Calculated properties

gaseous InCl2(StBu), name: (tert-butanethiolato)dichloroindium
functional: G0W0@ωB97X-D3(BJ)//ωB97X-D3(BJ)
remark: not checked against measurements
binding energy of occupied level 20 (counted from the highest, with levels of like energy grouped): 26.0 eV
binding energy of occupied level 21 (counted from the highest, with levels of like energy grouped): 26.4 eV